Q³ α-cristobalite SiO2(101) surface (4.9 SiOH nm⁻²), band of the bend of OH bonded to Si (mixed with the Si-O stretch of OH bonded to Si; motion of the slab's own bonds; 2 modes per cell) at the reacting site before the step O-H* + HfBr4 → O-HfBr3* + HBr, 1.6 nm² supercell by rev-vdW-DF2 (remark: such values missed their lab check in r2SCAN+rVV10) -> harmonic freq. (intensity-weighted avg.) 977 cm-1